Within DFT-PBE, MoSiAs in P4/nmm is found to have an enthalpy of formation of -0.26 eV atom⁻¹.